Calculated properties

BaCaZr2O6 (I-42m, tetragonal), on the lattice of BaCaTi2O6 by r2SCANh → calculated direct band gap 5.623 eV
Sc3Al2BN6 (C2/m, monoclinic) by DFT-PBE (remark: doubtful: it includes the strain energy of another functional's geometry) → heat of formation -1.17 eV/atom
cubic barium metatitanate (Pm-3m, cubic) by DFT-PBEsol → lowest optical phonon frequency at Γ (imaginary shown as negative) -198.0 cm^-1, average ε_∞ 6.796, orientationally averaged refractive index in the long-wavelength limit 2.607, birefringence n_∥ − n_⊥ relative to the optic axis 0.000 [observed: refractive index = 2.4 (cubic, single crystal, approximate, above Curie point, interferometry); BaTiO3 (P4mm): electronic permittivity = 5.4, size of the birefringence = 0.064 (single crystal, at 600 nm)]
PbCdS2 (P3m1, trigonal) by rSCAN (remark: doubtful) → hole effective mass (harmonic mean over directions) 0.764 m_0
Al2B3N4P (Cm, monoclinic) by DFT (LDA) → volume per atom 10.7 Å^3/atom
sodium tetrathioantimonate (I-43m, cubic), +6.75% shear strain between [001] and [110] by DFT-PBEsol → low-frequency dielectric constant 12.7
Ge2Fe2O5 (P-3m1, trigonal) by MS2 → density of states within about 0.2 eV of the Fermi energy 0.572 states/eV per atom, near-E_F spin polarization -52.98 %, maximum site-projected spin moment 3.578 μB
WCrO6 (Pmm2, orthorhombic) by PET-MAD-S 1.6 (machine-learned potential) (remark: doubtful: it relaxed to a cell whose proportions differ from the given one's by over 8%; without LO-TO splitting) → top zone-centre optical mode 1022 cm^-1